alpha-cristobalite SiO2 (101) surface, single silanol coverage 4.9 /nm², reaction O-Hf(NEtMe)3* + H2Se → O-Hf(NEtMe)2(SeH)* + HNEtMe (co-reactant's ligand exchange; following O-H* + Hf(NEtMe)4 → O-Hf(NEtMe)3* + HNEtMe; the grafted Hf is bonded to one O and one OH of the surface), A = 1.63 nm² per surface cell by RPBE//r2SCAN+rVV10 (remark: r2SCAN+rVV10 missed its lab check on barriers; a lower path may exist) => transition-state energy relative to the adsorbed state 0.50 eV, saddle-point energy relative to the separated reactants 0.66 eV
otherwise clean adatom-terminated Si(111)(2×2), reaction H* + H* → H2(g) (recombinative desorption) at an adatom and the nearest rest atom (Si-H and Si-H), A = 1.54 nm² per surface cell by r2SCAN+rVV10 (remark: this method missed its lab check on barriers) => barrier height 2.36 eV, E_b,rev referenced to the adsorbed products 0.69 eV
clean Si(001)-(2×1) surface, reaction SiH2(g) → SiH2* (addition to dangling bonds; the Si atom bridges the two sites) at the two atoms of one dimer (bare Ge and bare Ge), A = 2.36 nm² per surface cell by r2SCAN+rVV10 (remark: this method missed its lab check on barriers; no saddle was found) => ΔE‡ (from the start of the path) 0.00 eV